Crystal & Symmetry & System & Theory & Remark & Result \\
\hline
amorphous SiO$_{2}$ with an amorphous Al$_{2}$O$_{3}$ overlayer & - & Al atom (bonded to 6 O at 1.85 to 2.13 Å; 1.3 Å into the amorphous Al2O3 from the interface) in a stack & HSE06 ΔSCF & atoms' shifts narrowly missed their lab check; one small model of the interface; the frozen core made Al's shifts 12% off in test molecules & ΔBE(Al 2p) vs. the amorphous Al$_{2}$O$_{3}$ interior mean 0.47 eV \\
α-Al2O3 & R-3c & As on Al's site, charge -2, atom: Al with 6 O at 1.85 to 2.23 Å, 2.7 Å from the defect & HSE06 ΔSCF on r²SCAN geometries & such values missed their lab check, which had only other elements & Al 2p XPS chemical shift relative to the defect-free host -0.63 eV \\
aluminium nitride (AlN) & - & Se$_{N}$, charge +1, atom: Al with 3 N at 1.86 Å and 1 Se at 2.34 Å, 2.3 Å from the defect & HSE06 ΔSCF on r²SCAN geometries & such values missed their lab check, which had only other elements & Al 2p XPS chemical shift relative to the defect-free host 0.69 eV \\
Al2O3 on GaN(0001) & - & Al atom (bonded to 4 O at 1.74 to 1.85 Å; 2.1 Å from the defect's centre; 4.1 Å into the amorphous Al2O3 from the interface at the Ga face (0001) of GaN) at an O vacancy (charge +2; 3.6 Å into the amorphous Al2O3 from the interface at the Ga face (0001) of GaN) in a stack & PBEsol ΔSCF on HSE06 geometries & atoms' shifts narrowly missed their lab check; one small model of the interface; the glass has partly ordered; includes a wider rearrangement of the stack; the frozen core made Al's shifts 12% off in test molecules & Al 2p BE shift vs. the same atom without the defect 1.17 eV; initial-state term of ΔE$_{B}$(Al 2p) relative to the same atom in the defect-free model 1.18 eV; final-state (screening) contribution to the Al 2p binding energy shift relative to the same atom in the defect-free structure -0.01 eV \\
amorphous InGaZnO$_{4}$ with an amorphous Al$_{2}$O$_{3}$ overlayer & - & Al atom (bonded to 4 O at 1.76 to 1.81 Å; 3.1 Å from the defect's centre; 1.2 Å into the amorphous Al2O3 from the interface) at an O vacancy (charge 0; 2.0 Å into the amorphous Al2O3 from the interface) in a stack & PBEsol ΔSCF on HSE06 geometries & atoms' shifts narrowly missed their lab check; one small model of the interface; includes a wider rearrangement of the stack; the frozen core made Al's shifts 12% off in test molecules; not converged with the cell's size & aluminum 2p binding energy minus its average over the interior of the amorphous Al$_{2}$O$_{3}$ lacking the defect 0.40 eV; initial-state (IS) core-level shift ΔE$_{IS}$ of Al 2p, with the mean binding energy inside the defect-free amorphous Al$_{2}$O$_{3}$ taken as zero 0.48 eV \\
Al$_{0.25}$Ga$_{0.75}$N(0001)–Al$_{2}$O$_{3}$ interface structure & - & Al atom (bonded to 3 N at 1.89 to 1.98 Å and 1 Ga at 2.68 Å; 1.8 Å from the defect's centre; 6.2 Å into the Al0.25Ga0.75N from the interface at the Ga face (0001) of Al0.25Ga0.75N) at an N vacancy (charge -1; 6.1 Å into the Al0.25Ga0.75N from the interface at the N face (000-1) of Al0.25Ga0.75N) in a stack & r²SCAN ΔSCF on HSE06 geometries & atoms' shifts narrowly missed their lab check; one small model of the interface; the glass has partly ordered; the frozen core made Al's shifts 12% off in test molecules & Al 2p BE shift vs. the same atom without the defect -0.62 eV \\
amorphous Al$_{2}$O$_{3}$ sandwiched between Mo(110) electrodes with 6.2 additional O atoms/nm² & - & Al atom (bonded to 5 O at 1.77 to 1.97 Å; 5.0 Å into the amorphous Al2O3 from the electrode's outer plane) in a stack & LAK ΔSCF on r²SCAN geometries & atoms' shifts narrowly missed their lab check; one small model of the interface; the stack has a lower, rebuilt form; the shift's zero is unsure by a few tenths of an eV; the frozen core made Al's shifts 12% off in test molecules & Al 2p CLS vs. mean BE in a-Al$_{2}$O$_{3}$ at 3–5.5 Å from the metal 0.42 eV \\
elemental silicon (Si) & - & Al$_{Si}$–Ge$_{Si}$ pair, charge -1, atom: Al with 3 Si at 2.41 Å and 1 Ge at 2.43 Å, part of the defect & r²SCAN ΔSCF & such values missed their lab check, which had only other elements; one k-point can split like atoms by about 0.3 eV & Al 2p core-level binding energy shift relative to substitutional Al on the Si site in charge state -1 0.06 eV; initial-state contribution to the Al 2p core-level shift relative to substitutional Al on the Si site in charge state -1 0.07 eV; final-state component of the Al 2p CLS (vs. Al_Si with q = -1) -0.01 eV \\